Relaxed structures from a DFT study of Si2Cl6 adsorbed on Si-terminated NbSi2(10-12) precovered with 5.2 I per nm²

They can include metastable forms and reference structures, such as a clean host or a free molecule. Learned potentials proposed many of the starting structures, and made any amorphous part.

A slab (Cl6I8Nb27Si62), relaxed in rev-vdW-DF2 with the first 45 atoms held:
103
Lattice="14.3393 0 0 -4.658 10.7008 0 0 0 27.5" pbc="T T F"
Si 10.837 1.617 6
Si 6.56 2.243 6.037
Si -0.275 5.184 6
Si 9.787 5.81 6.037
Si 2.952 8.751 6
Si -1.325 9.377 6.037
Si 13.782 0.504 6.487
Si 2.67 4.071 6.487
Si 5.897 7.638 6.487
Nb 8.364 0.541 6.881
Si 4.105 1.081 6.863
Nb 11.592 4.108 6.881
Si 7.332 4.648 6.863
Nb 0.479 7.674 6.881
Si 10.559 8.215 6.863
Nb 0.284 2.986 7.313
Nb 3.511 6.553 7.313
Nb 6.738 10.12 7.313
Nb 1.702 0.082 7.744
Nb 4.929 3.648 7.744
Nb 8.156 7.215 7.744
Si 9.119 3.031 7.763
Si -1.993 6.598 7.763
Si 1.234 10.165 7.763
Si 12.238 1.901 8.138
Si 1.126 5.468 8.138
Si 4.353 9.035 8.138
Si 6.803 2.023 8.588
Si 2.526 2.649 8.626
Si 10.03 5.59 8.588
Si 5.753 6.216 8.626
Si -1.082 9.157 8.588
Si 8.981 9.783 8.626
Si 9.748 0.911 9.076
Si -1.364 4.478 9.076
Si 1.863 8.045 9.076
Nb 4.331 0.947 9.47
Si 0.071 1.487 9.451
Nb 7.558 4.514 9.47
Si 3.298 5.054 9.451
Nb 10.785 8.081 9.47
Si 6.525 8.621 9.451
Nb 10.589 3.393 9.901
Nb -0.523 6.96 9.901
Nb 2.704 10.526 9.901
Nb 12.012 0.503 10.288
Si 5.097 3.432 10.323
Nb 0.896 4.061 10.282
Si 8.321 7 10.326
Nb 4.131 7.64 10.286
Si -2.791 10.568 10.323
Si 8.224 2.299 10.704
Si 11.449 5.863 10.707
Si 0.339 9.428 10.707
Si 12.837 3.069 11.148
Si 1.716 6.607 11.105
Si 4.956 10.208 11.148
Si 2.688 2.411 11.24
Si 5.914 5.976 11.235
Si 9.142 9.545 11.241
Si 5.737 1.312 11.746
Si 8.962 4.877 11.75
Si -2.161 8.445 11.743
Nb 0.276 1.387 11.993
Nb 3.505 4.948 11.998
Nb 6.73 8.522 11.994
Si 10.474 1.859 12.175
Si -0.629 5.427 12.183
Si 2.608 9.003 12.182
Nb 3.352 0.206 12.437
Nb 6.579 3.772 12.436
Nb 9.802 7.34 12.443
Nb 8.007 0.818 12.841
Nb 11.232 4.378 12.843
Si 12.276 0.366 12.91
Si 1.147 3.892 12.91
Si 4.424 7.513 12.91
Nb 0.1 7.966 12.863
Si 4.224 2.75 13.108
Si 7.437 6.32 13.111
Si -3.668 9.894 13.111
Si 8.91 3.119 13.515
Si 2.102 6.528 13.5
Si -2.205 6.671 13.515
Si 1.03 10.264 13.517
Si -1.126 2.868 13.738
Si 5.374 10.061 13.735
I 3.172 1.494 15.119
I 6.367 5.071 15.125
I 9.618 8.657 15.116
I 6.942 0.482 15.566
I 10.155 4.024 15.564
I -0.96 7.584 15.59
I -0.677 2.251 16.179
I 5.78 9.393 16.17
Cl 2.447 5.116 16.311
Cl 2.27 7.908 18.147
Si 2.349 5.866 18.225
Cl 4.666 3.206 18.774
Cl 5.866 6.324 18.814
Cl 0.676 5.131 19.142
Si 4.281 5.141 19.341
Cl 4.004 5.228 21.367

A slab (Cl6I8Nb27Si62), relaxed in rev-vdW-DF2 with the first 45 atoms held:
103
Lattice="14.3393 0 0 -4.658 10.7008 0 0 0 27.5" pbc="T T F"
Si 10.837 1.617 6
Si 6.56 2.243 6.037
Si -0.275 5.184 6
Si 9.787 5.81 6.037
Si 2.952 8.751 6
Si -1.325 9.377 6.037
Si 13.782 0.504 6.487
Si 2.67 4.071 6.487
Si 5.897 7.638 6.487
Nb 8.364 0.541 6.881
Si 4.105 1.081 6.863
Nb 11.592 4.108 6.881
Si 7.332 4.648 6.863
Nb 0.479 7.674 6.881
Si 10.559 8.215 6.863
Nb 0.284 2.986 7.313
Nb 3.511 6.553 7.313
Nb 6.738 10.12 7.313
Nb 1.702 0.082 7.744
Nb 4.929 3.648 7.744
Nb 8.156 7.215 7.744
Si 9.119 3.031 7.763
Si -1.993 6.598 7.763
Si 1.234 10.165 7.763
Si 12.238 1.901 8.138
Si 1.126 5.468 8.138
Si 4.353 9.035 8.138
Si 6.803 2.023 8.588
Si 2.526 2.649 8.626
Si 10.03 5.59 8.588
Si 5.753 6.216 8.626
Si -1.082 9.157 8.588
Si 8.981 9.783 8.626
Si 9.748 0.911 9.076
Si -1.364 4.478 9.076
Si 1.863 8.045 9.076
Nb 4.331 0.947 9.47
Si 0.071 1.487 9.451
Nb 7.558 4.514 9.47
Si 3.298 5.054 9.451
Nb 10.785 8.081 9.47
Si 6.525 8.621 9.451
Nb 10.589 3.393 9.901
Nb -0.523 6.96 9.901
Nb 2.704 10.526 9.901
Nb 12.008 0.494 10.282
Si 5.094 3.433 10.326
Nb 0.904 4.073 10.286
Si 8.322 7.001 10.324
Nb 4.127 7.637 10.288
Si -2.788 10.566 10.322
Si 8.222 2.296 10.707
Si 11.452 5.861 10.707
Si 0.339 9.433 10.704
Si 12.829 3.04 11.105
Si 1.729 6.641 11.148
Si 4.952 10.203 11.148
Si 2.687 2.409 11.235
Si 5.915 5.978 11.241
Si 9.142 9.545 11.24
Si 5.735 1.31 11.75
Si 8.951 4.878 11.743
Si -2.148 8.445 11.746
Nb 0.278 1.381 11.998
Nb 3.503 4.955 11.994
Nb 6.73 8.521 11.993
Si 10.484 1.86 12.183
Si -0.619 5.436 12.182
Si 2.589 8.993 12.175
Nb 3.352 0.206 12.436
Nb 6.575 3.773 12.443
Nb 9.806 7.34 12.438
Nb 8.005 0.811 12.843
Nb 0.122 7.952 12.841
Si 12.26 0.325 12.91
Si 1.197 3.946 12.91
Nb 11.212 4.399 12.863
Si 4.391 7.5 12.911
Si 4.211 2.753 13.111
Si 7.444 6.327 13.111
Si -3.661 9.884 13.108
Si -1.125 2.962 13.5
Si 8.908 3.104 13.516
Si -2.197 6.697 13.517
Si 1.025 10.253 13.515
Si 2.147 6.494 13.735
Si 5.329 10.003 13.738
I 3.14 1.504 15.125
I 6.391 5.09 15.116
I 9.627 8.629 15.12
I 6.928 0.457 15.563
I 10.153 4.016 15.59
I -0.943 7.616 15.566
I 2.555 5.826 16.17
I 5.779 9.388 16.179
Cl 13.571 1.555 16.312
Cl -0.938 4.353 18.138
Si -0.873 2.31 18.223
Cl 2.648 2.737 18.814
Cl -3.245 10.333 18.807
Cl 11.783 1.59 19.133
Si 1.049 1.577 19.351
Cl 0.77 1.691 21.375

A slab (Cl6I8Nb27Si62), relaxed in rev-vdW-DF2 with the first 45 atoms held:
103
Lattice="14.3393 0 0 -4.658 10.7008 0 0 0 27.5" pbc="T T F"
Si 10.837 1.617 6
Si 6.56 2.243 6.037
Si -0.275 5.184 6
Si 9.787 5.81 6.037
Si 2.952 8.751 6
Si -1.325 9.377 6.037
Si 13.782 0.504 6.487
Si 2.67 4.071 6.487
Si 5.897 7.638 6.487
Nb 8.364 0.541 6.881
Si 4.105 1.081 6.863
Nb 11.592 4.108 6.881
Si 7.332 4.648 6.863
Nb 0.479 7.674 6.881
Si 10.559 8.215 6.863
Nb 0.284 2.986 7.313
Nb 3.511 6.553 7.313
Nb 6.738 10.12 7.313
Nb 1.702 0.082 7.744
Nb 4.929 3.648 7.744
Nb 8.156 7.215 7.744
Si 9.119 3.031 7.763
Si -1.993 6.598 7.763
Si 1.234 10.165 7.763
Si 12.238 1.901 8.138
Si 1.126 5.468 8.138
Si 4.353 9.035 8.138
Si 6.803 2.023 8.588
Si 2.526 2.649 8.626
Si 10.03 5.59 8.588
Si 5.753 6.216 8.626
Si -1.082 9.157 8.588
Si 8.981 9.783 8.626
Si 9.748 0.911 9.076
Si -1.364 4.478 9.076
Si 1.863 8.045 9.076
Nb 4.331 0.947 9.47
Si 0.071 1.487 9.451
Nb 7.558 4.514 9.47
Si 3.298 5.054 9.451
Nb 10.785 8.081 9.47
Si 6.525 8.621 9.451
Nb 10.589 3.393 9.901
Nb -0.523 6.96 9.901
Nb 2.704 10.526 9.901
Nb 12.008 0.494 10.283
Si 5.094 3.433 10.325
Nb 0.903 4.073 10.285
Si 8.321 7.001 10.323
Nb 4.127 7.637 10.289
Si -2.788 10.566 10.323
Si 8.221 2.296 10.706
Si 11.452 5.861 10.706
Si 0.338 9.433 10.704
Si 12.829 3.04 11.108
Si 1.729 6.641 11.149
Si 4.952 10.203 11.149
Si 2.687 2.409 11.235
Si 5.915 5.979 11.241
Si 9.142 9.545 11.24
Si 5.734 1.31 11.749
Si 8.951 4.878 11.741
Si -2.148 8.445 11.745
Nb 0.279 1.381 11.999
Nb 3.502 4.955 11.993
Nb 6.73 8.522 11.993
Si 10.482 1.861 12.184
Si -0.62 5.435 12.183
Si 2.588 8.994 12.175
Nb 3.352 0.206 12.436
Nb 6.574 3.774 12.442
Nb 9.806 7.34 12.437
Nb 8.004 0.811 12.842
Nb 0.122 7.952 12.841
Si 12.26 0.326 12.912
Si 1.196 3.943 12.907
Nb 11.211 4.401 12.862
Si 4.388 7.502 12.914
Si 4.212 2.753 13.109
Si 7.444 6.327 13.111
Si -3.661 9.883 13.109
Si -1.128 2.958 13.502
Si 8.904 3.106 13.514
Si -2.197 6.698 13.515
Si 1.026 10.252 13.515
Si 2.139 6.481 13.738
Si 5.332 10.007 13.74
I 3.143 1.511 15.123
I 6.38 5.095 15.114
I 9.624 8.626 15.118
I 6.931 0.456 15.563
I 10.136 4.03 15.578
I -0.945 7.618 15.564
I 2.526 5.787 16.171
I 5.791 9.419 16.189
Cl 13.65 1.541 16.384
Si -0.284 1.581 18.399
Cl -1.646 4.861 18.472
Cl 1.626 2.258 18.7
Cl 10.637 2.298 19.155
Cl 9.209 10.386 19.15
Si 12.529 3.04 19.4
Cl -1.398 3.24 21.395

A slab (Cl6I8Nb27Si62), relaxed in rev-vdW-DF2 with the first 45 atoms held:
103
Lattice="14.3393 0 0 -4.658 10.7008 0 0 0 27.5" pbc="T T F"
Si 10.837 1.617 6
Si 6.56 2.243 6.037
Si -0.275 5.184 6
Si 9.787 5.81 6.037
Si 2.952 8.751 6
Si -1.325 9.377 6.037
Si 13.782 0.504 6.487
Si 2.67 4.071 6.487
Si 5.897 7.638 6.487
Nb 8.364 0.541 6.881
Si 4.105 1.081 6.863
Nb 11.592 4.108 6.881
Si 7.332 4.648 6.863
Nb 0.479 7.674 6.881
Si 10.559 8.215 6.863
Nb 0.284 2.986 7.313
Nb 3.511 6.553 7.313
Nb 6.738 10.12 7.313
Nb 1.702 0.082 7.744
Nb 4.929 3.648 7.744
Nb 8.156 7.215 7.744
Si 9.119 3.031 7.763
Si -1.993 6.598 7.763
Si 1.234 10.165 7.763
Si 12.238 1.901 8.138
Si 1.126 5.468 8.138
Si 4.353 9.035 8.138
Si 6.803 2.023 8.588
Si 2.526 2.649 8.626
Si 10.03 5.59 8.588
Si 5.753 6.216 8.626
Si -1.082 9.157 8.588
Si 8.981 9.783 8.626
Si 9.748 0.911 9.076
Si -1.364 4.478 9.076
Si 1.863 8.045 9.076
Nb 4.331 0.947 9.47
Si 0.071 1.487 9.451
Nb 7.558 4.514 9.47
Si 3.298 5.054 9.451
Nb 10.785 8.081 9.47
Si 6.525 8.621 9.451
Nb 10.589 3.393 9.901
Nb -0.523 6.96 9.901
Nb 2.704 10.526 9.901
Nb 12.012 0.503 10.288
Si 5.097 3.432 10.322
Nb 0.896 4.061 10.282
Si 8.321 7 10.326
Nb 4.131 7.64 10.286
Si -2.791 10.568 10.323
Si 8.224 2.299 10.704
Si 11.449 5.863 10.707
Si 0.339 9.428 10.707
Si 12.837 3.069 11.148
Si 1.716 6.607 11.105
Si 4.956 10.208 11.148
Si 2.688 2.411 11.24
Si 5.914 5.976 11.235
Si 9.143 9.545 11.241
Si 5.737 1.311 11.746
Si 8.962 4.877 11.75
Si -2.161 8.445 11.743
Nb 0.276 1.387 11.993
Nb 3.505 4.948 11.998
Nb 6.73 8.522 11.994
Si 10.474 1.859 12.175
Si -0.628 5.427 12.183
Si 2.608 9.003 12.182
Nb 3.352 0.206 12.437
Nb 6.579 3.772 12.436
Nb 9.803 7.34 12.442
Nb 8.007 0.818 12.841
Nb 11.232 4.378 12.843
Si 12.276 0.366 12.911
Si 1.148 3.892 12.91
Si 4.425 7.513 12.91
Nb 0.1 7.966 12.863
Si 4.224 2.75 13.108
Si 7.438 6.32 13.11
Si -3.668 9.894 13.111
Si 8.91 3.119 13.515
Si 2.105 6.532 13.499
Si -2.204 6.671 13.516
Si 1.03 10.264 13.517
Si -1.125 2.87 13.738
Si 5.374 10.062 13.735
I 3.172 1.493 15.119
I 6.369 5.071 15.123
I 9.619 8.657 15.116
I 6.942 0.479 15.567
I 10.155 4.024 15.564
I -0.958 7.583 15.591
I -0.674 2.255 16.179
I 5.782 9.394 16.169
Cl 2.467 5.119 16.311
Si 2.409 5.838 18.238
Cl 2.31 7.881 18.192
Cl 4.777 3.201 18.677
Cl 5.932 6.334 18.793
Cl 0.763 5.075 19.18
Si 4.37 5.113 19.305
Cl 4.12 5.137 21.335

A slab (Cl6I8Nb27Si62), relaxed in rev-vdW-DF2 with the first 45 atoms held:
103
Lattice="14.3393 0 0 -4.658 10.7008 0 0 0 27.5" pbc="T T F"
Si 10.837 1.617 6
Si 6.56 2.243 6.037
Si -0.275 5.184 6
Si 9.787 5.81 6.037
Si 2.952 8.751 6
Si -1.325 9.377 6.037
Si 13.782 0.504 6.487
Si 2.67 4.071 6.487
Si 5.897 7.638 6.487
Nb 8.364 0.541 6.881
Si 4.105 1.081 6.863
Nb 11.592 4.108 6.881
Si 7.332 4.648 6.863
Nb 0.479 7.674 6.881
Si 10.559 8.215 6.863
Nb 0.284 2.986 7.313
Nb 3.511 6.553 7.313
Nb 6.738 10.12 7.313
Nb 1.702 0.082 7.744
Nb 4.929 3.648 7.744
Nb 8.156 7.215 7.744
Si 9.119 3.031 7.763
Si -1.993 6.598 7.763
Si 1.234 10.165 7.763
Si 12.238 1.901 8.138
Si 1.126 5.468 8.138
Si 4.353 9.035 8.138
Si 6.803 2.023 8.588
Si 2.526 2.649 8.626
Si 10.03 5.59 8.588
Si 5.753 6.216 8.626
Si -1.082 9.157 8.588
Si 8.981 9.783 8.626
Si 9.748 0.911 9.076
Si -1.364 4.478 9.076
Si 1.863 8.045 9.076
Nb 4.331 0.947 9.47
Si 0.071 1.487 9.451
Nb 7.558 4.514 9.47
Si 3.298 5.054 9.451
Nb 10.785 8.081 9.47
Si 6.525 8.621 9.451
Nb 10.589 3.393 9.901
Nb -0.523 6.96 9.901
Nb 2.704 10.526 9.901
Nb 12.009 0.494 10.282
Si 5.094 3.433 10.326
Nb 0.904 4.073 10.286
Si 8.322 7.001 10.323
Nb 4.127 7.637 10.288
Si -2.788 10.566 10.323
Si 8.222 2.296 10.707
Si 11.452 5.861 10.707
Si 0.339 9.433 10.704
Si 12.829 3.04 11.105
Si 1.729 6.641 11.148
Si 4.952 10.203 11.148
Si 2.687 2.409 11.235
Si 5.915 5.978 11.24
Si 9.142 9.545 11.24
Si 5.735 1.31 11.75
Si 8.951 4.878 11.743
Si -2.149 8.445 11.746
Nb 0.278 1.381 11.998
Nb 3.503 4.955 11.994
Nb 6.73 8.521 11.993
Si 10.483 1.86 12.183
Si -0.619 5.437 12.182
Si 2.589 8.993 12.175
Nb 3.351 0.206 12.436
Nb 6.575 3.773 12.443
Nb 9.806 7.34 12.437
Nb 8.005 0.811 12.843
Nb 0.122 7.952 12.841
Si 12.26 0.326 12.91
Si 1.197 3.947 12.911
Nb 11.212 4.399 12.863
Si 4.391 7.501 12.91
Si 4.211 2.753 13.111
Si 7.444 6.327 13.111
Si -3.661 9.884 13.108
Si -1.123 2.965 13.499
Si 8.908 3.104 13.516
Si -2.197 6.697 13.517
Si 1.025 10.253 13.515
Si 2.15 6.498 13.735
Si 5.332 10.006 13.738
I 3.142 1.504 15.125
I 6.392 5.09 15.116
I 9.626 8.627 15.119
I 6.928 0.456 15.564
I 10.154 4.016 15.591
I -0.943 7.615 15.566
I 2.558 5.832 16.17
I 5.781 9.391 16.18
Cl 13.574 1.552 16.308
Cl -0.917 4.348 18.14
Si -0.847 2.305 18.221
Cl -3.168 10.352 18.731
Cl 2.67 2.775 18.827
Cl 11.821 1.581 19.15
Si 1.09 1.574 19.329
Cl 0.807 1.624 21.355

A slab (Cl6I8Nb27Si62), relaxed in rev-vdW-DF2 with the first 45 atoms held:
103
Lattice="14.3393 0 0 -4.658 10.7008 0 0 0 27.5" pbc="T T F"
Si 10.837 1.617 6
Si 6.56 2.243 6.037
Si -0.275 5.184 6
Si 9.787 5.81 6.037
Si 2.952 8.751 6
Si -1.325 9.377 6.037
Si 13.782 0.504 6.487
Si 2.67 4.071 6.487
Si 5.897 7.638 6.487
Nb 8.364 0.541 6.881
Si 4.105 1.081 6.863
Nb 11.592 4.108 6.881
Si 7.332 4.648 6.863
Nb 0.479 7.674 6.881
Si 10.559 8.215 6.863
Nb 0.284 2.986 7.313
Nb 3.511 6.553 7.313
Nb 6.738 10.12 7.313
Nb 1.702 0.082 7.744
Nb 4.929 3.648 7.744
Nb 8.156 7.215 7.744
Si 9.119 3.031 7.763
Si -1.993 6.598 7.763
Si 1.234 10.165 7.763
Si 12.238 1.901 8.138
Si 1.126 5.468 8.138
Si 4.353 9.035 8.138
Si 6.803 2.023 8.588
Si 2.526 2.649 8.626
Si 10.03 5.59 8.588
Si 5.753 6.216 8.626
Si -1.082 9.157 8.588
Si 8.981 9.783 8.626
Si 9.748 0.911 9.076
Si -1.364 4.478 9.076
Si 1.863 8.045 9.076
Nb 4.331 0.947 9.47
Si 0.071 1.487 9.451
Nb 7.558 4.514 9.47
Si 3.298 5.054 9.451
Nb 10.785 8.081 9.47
Si 6.525 8.621 9.451
Nb 10.589 3.393 9.901
Nb -0.523 6.96 9.901
Nb 2.704 10.526 9.901
Nb 12.016 0.506 10.285
Si 5.095 3.434 10.323
Nb 0.9 4.07 10.287
Si 8.325 7 10.323
Nb 4.123 7.628 10.282
Si -2.791 10.567 10.326
Si 8.225 2.294 10.706
Si 11.451 5.866 10.705
Si 0.336 9.43 10.708
Si 12.84 3.073 11.148
Si 1.725 6.637 11.148
Si 4.944 10.174 11.108
Si 2.689 2.411 11.24
Si 5.915 5.978 11.24
Si 9.141 9.543 11.236
Si 5.723 1.311 11.742
Si 8.964 4.879 11.746
Si -2.15 8.443 11.75
Nb 0.276 1.388 11.993
Nb 3.503 4.954 11.992
Nb 6.732 8.514 11.999
Si 10.492 1.868 12.182
Si -0.638 5.426 12.176
Si 2.599 8.995 12.183
Nb 3.348 0.206 12.443
Nb 6.579 3.773 12.437
Nb 9.805 7.34 12.438
Nb 11.235 4.385 12.84
Nb 0.119 7.945 12.844
Si 12.309 0.382 12.909
Nb 7.984 0.833 12.862
Si 1.165 3.931 12.907
Si 4.373 7.456 12.912
Si 4.217 2.76 13.111
Si 7.45 6.316 13.108
Si -3.676 9.886 13.113
Si 8.916 3.13 13.515
Si -2.204 6.687 13.516
Si 5.327 10.091 13.501
Si 1.023 10.239 13.516
Si -1.075 2.933 13.734
Si 2.095 6.426 13.736
I 3.165 1.522 15.114
I 6.401 5.063 15.119
I 9.577 8.649 15.13
I 6.926 0.457 15.588
I 10.173 4.038 15.565
I -0.96 7.598 15.563
I -0.657 2.273 16.163
I 2.531 5.764 16.169
Cl 5.578 8.667 16.395
Si 5.287 8.556 18.429
Cl 10.524 1.347 18.632
Cl 3.31 8.827 18.876
Cl 8.519 10.011 18.904
Cl 5.912 6.719 19.085
Si 6.546 10.271 19.392
Cl 6.339 10.259 21.428

A slab (I8Nb27Si60), relaxed in rev-vdW-DF2 with the first 45 atoms held:
95
Lattice="14.3393 0 0 -4.658 10.7008 0 0 0 27.5" pbc="T T F"
Si 10.837 1.617 6
Si 6.56 2.243 6.037
Si -0.275 5.184 6
Si 9.787 5.81 6.037
Si 2.952 8.751 6
Si -1.325 9.377 6.037
Si 13.782 0.504 6.487
Si 2.67 4.071 6.487
Si 5.897 7.638 6.487
Nb 8.364 0.541 6.881
Si 4.105 1.081 6.863
Nb 11.592 4.108 6.881
Si 7.332 4.648 6.863
Nb 0.479 7.674 6.881
Si 10.559 8.215 6.863
Nb 0.284 2.986 7.313
Nb 3.511 6.553 7.313
Nb 6.738 10.12 7.313
Nb 1.702 0.082 7.744
Nb 4.929 3.648 7.744
Nb 8.156 7.215 7.744
Si 9.119 3.031 7.763
Si -1.993 6.598 7.763
Si 1.234 10.165 7.763
Si 12.238 1.901 8.138
Si 1.126 5.468 8.138
Si 4.353 9.035 8.138
Si 6.803 2.023 8.588
Si 2.526 2.649 8.626
Si 10.03 5.59 8.588
Si 5.753 6.216 8.626
Si -1.082 9.157 8.588
Si 8.981 9.783 8.626
Si 9.748 0.911 9.076
Si -1.364 4.478 9.076
Si 1.863 8.045 9.076
Nb 4.331 0.947 9.47
Si 0.071 1.487 9.451
Nb 7.558 4.514 9.47
Si 3.298 5.054 9.451
Nb 10.785 8.081 9.47
Si 6.525 8.621 9.451
Nb 10.589 3.393 9.901
Nb -0.523 6.96 9.901
Nb 2.704 10.526 9.901
Nb 12.012 0.502 10.288
Si 5.098 3.433 10.322
Nb 0.896 4.061 10.281
Si 8.32 7 10.326
Nb 4.13 7.639 10.285
Si -2.789 10.568 10.323
Si 8.224 2.299 10.703
Si 11.448 5.864 10.706
Si 0.34 9.426 10.707
Si 12.837 3.068 11.147
Si 1.718 6.615 11.123
Si 4.954 10.205 11.148
Si 2.686 2.411 11.239
Si 5.912 5.976 11.237
Si 9.142 9.544 11.24
Si 5.739 1.31 11.743
Si 8.962 4.876 11.749
Si -2.159 8.445 11.743
Nb 0.276 1.388 11.993
Nb 3.505 4.947 11.999
Nb 6.729 8.521 11.992
Si 10.472 1.857 12.175
Si -0.631 5.428 12.18
Si 2.603 8.996 12.184
Nb 3.351 0.208 12.438
Nb 6.58 3.772 12.435
Nb 9.801 7.34 12.442
Nb 8.007 0.817 12.839
Nb 11.231 4.378 12.841
Si 12.271 0.362 12.909
Si 1.137 3.884 12.911
Si 4.411 7.506 12.907
Nb 0.101 7.964 12.866
Si 4.23 2.747 13.101
Si 7.436 6.318 13.111
Si -3.668 9.894 13.111
Si 8.909 3.118 13.514
Si 2.06 6.454 13.527
Si -2.207 6.672 13.515
Si 1.03 10.264 13.515
Si -1.143 2.852 13.736
Si 5.367 10.048 13.735
I 3.17 1.519 15.118
I 6.356 5.073 15.126
I 9.605 8.661 15.11
I 6.943 0.472 15.562
I 10.152 4.029 15.559
I -0.985 7.604 15.588
I -0.685 2.244 16.174
I 5.784 9.399 16.169
